## Pt₂Ti₂SSe₇ (P3m1), neutral S-on-Se antisite defect (site 2 of 7), supercell size: 36 atoms
r2SCAN+D3(BJ) results
average displacement of first-nearest-neighbor atoms away from the defect site: -0.055 Å
maximum atomic displacement in the host lattice: 0.056 Å

## SrCa2Au3 (P4/mmm), (110) surface, 12.9 Å film
DFT-PBEsol results
specific surface energy: 0.68 J/m^2

## SrYO (C2/m), (001) surface, 7.8 Å film
GAM results
workfunction: 2.60 eV

## Ni₅Pt₃ (110) (P4/mmm), film thickness 9.4 Å
DFT-r2SCAN results
specific surface energy: 2.23 J/m^2

## Ac₂Li₆AsP₃ (Cm)
DFT-HSE06 results
formation energy: -1.11 eV/atom

## In₂KClBr₂ (I4/mmm)
DFT-PBEsol results
C13: 7.91 GPa
C33: 44.83 GPa
C44: 2.87 GPa
Hill-averaged Poisson ratio: 0.347
longitudinal acoustic velocity (polycrystalline average): 2.774 km/s
shear sound speed (polycrystalline): 1.344 km/s

## PtRuBaO₆ (P312), neutral Cu in an interstitial position, supercell size: 27 atoms
HISS results
net μ_spin per cell: 9 μ_B
maximum site-projected spin moment: 1.858 μ_B

## NpO₂ (neptunium(IV) oxide) (Fm3̄m), (311) facet, film thickness 8.0 Å
DFT-r2SCAN results
remark: doubtful: the cell isn't fully relaxed
maximum site-projected spin moment: 2.681 μ_B

## Ba3Pt7Sn2 (C2/m), neutral Sn vacancy, 36-atom cell, from the pure elements
DFT-HSE06 results
remark: doubtful: it includes the strain energy of another functional's geometry
ΔE_f: 1.30 eV

## AlZn₄Pt₂Si, (11-20) film, thickness ≈ 10 Å, indices referred to the ordered cell
DFT-r2SCAN results
remark: doubtful
average DOS within approximately ±0.2 eV of the Fermi level: 0.244 states/eV per atom

## TaZrHfS₆ (P312)
HSE03 results
average DOS within approximately ±0.4 eV of the Fermi level: 0.354 states/eV per atom

## Ni₈PtPdCo₂ (C2/m)
DFT-r2SCAN results
CoPdNi₄–CoPtNi₄ mixing energy (Cmmm endmembers as reference): -2.289 meV per atom
Hill-averaged Poisson ratio: 0.319
longitudinal acoustic velocity (polycrystalline average): 5.472 km/s
shear sound speed (polycrystalline): 2.819 km/s
Debye temperature (elastic): 416.9 K

## Au₂In₃Sb₂P₃ (Cm)
DFT-r2SCAN results
volume per atom: 21.9 Å^3/atom

## SnZn₅CaLi₅ (Cm)
DFT-r2SCAN results
shear sound speed (polycrystalline): 1.982 km/s
Debye temperature (elastic): 253.5 K

## Mo₂PbCa₃O₁₀ (Pmm2)
rev-vdW-DF2 results
median energy of optical excitations: 6.501 eV

## Ta₃Si₅C₈ (Pm), neutral C vacancy (site 8 of 8), 32-atom supercell, referenced to the pure elements
DFT-HSE06 results
remark: doubtful: it includes the strain energy of another functional's geometry
ΔE_f: 0.92 eV